| Formula | Symmetry | Case | Theory | Result |
|---|---|---|---|---|
| NaFeP | P4/nmm | (101) surface, 13.1 Å film | PBEsol | net magnetization 0.10 μ_B/atom |
| As1 Cu1 Se2 | Pnma | - | MACE-MPA-0+D3(BJ) (machine-learned potential) | lowest Γ-point phonon frequency excluding acoustic modes (imaginary reported as negative) 23.39 1/cm |
| Pb1 Sn1 Te2 | C2/m | - | PBEsol | lattice constant a 7.794 angstrom; lattice constant b 4.507 angstrom; c-axis lattice parameter 22.06 angstrom; crystal density 7.471 g/cm³; average nearest-neighbour interatomic distance 3.174 angstrom; avg. distance from Te to its 6 NNs 3.185 angstrom |
| Cu2 Ge1 Te4 Zn1 | I-42m | zirconium atom occupying a zinc lattice site (Zr_Zn), 1 in 4 | r2SCAN | energy of substitution 0.01 eV |